[PET-OMAD-S (machine-learned potential)] ordered Cd0.2Hg0.6Zn0.2Se [#44] (remark: without LO-TO splitting): highest phonon wavenumber at q = 0 (without LO–TO splitting) = 201 cm-1
[evGW@r²SCAN] HgSb2Se2Cl2 [C2/m], +2.4% biaxial strain in the (001) plane, other dimensions held: calculated band gap E_g = 1.91 eV
[HSE06 hybrid DFT] Na2Ga2OSe3 [#5]: calculated band gap E_g = 2.71 eV
[GFN1-xTB (tight binding)] ordered Sn0.2Si0.8C [#44] (remark: doubtful): m_e* = 0.44 m0
[HSE06+D3(BJ)] 1T-tantalum disulfide, +2.4% axial strain in the [11-20] direction: frequency of the lowest Γ-point optical mode (negative values denote imaginary frequencies) = 233.4 cm-1
[DFT (PBEsol)] CSi9 [#44] (remark: without LO-TO splitting): highest phonon wavenumber at q = 0 (without LO–TO splitting) = 728 cm-1
[DFT (PBEsol)] zinc blende cadmium telluride [#216], -1.6% axial strain in the [110] direction: calculated smallest direct gap = 0.592 eV [measured: unstrained CdTe (sphalerite, F-43m): band gap 1.5 eV (at Γ)]
[PBEsol+DMFT] Ba4CoCuO6 [#12]: largest lasting magnetic moment of any d shell in the paramagnetic regime = 2.061 μB, max. d-shell μ_inst = 2.255 μB
[DFT (PBEsol)] ordered PbSnSe0.5S0.5Te [#6] (remark: doubtful: differences from other cells or methods may come from unequal k-meshes, smearings or other settings): highest Gamma-point phonon wavenumber of the calculated cell = 158.2 cm-1
[vdW-DF3-opt1] CdLaZnIn2 [#107]: V/N = 23.6 Å³ per atom
[HSEsol] Ag2GeTe2O [#36]: m_e* = 0.21 m0
[r2SCAN meta-GGA] TaMoN [#129]: a-axis length = 3.077 Å, lattice constant c = 7.816 Å, theoretical density = 13.06 g/cc, nearest-neighbor distance averaged over all atoms = 2.192 Å [measured: a = 3.081, c = 7.8 Å (Z phase, filled θ-CuTi type)]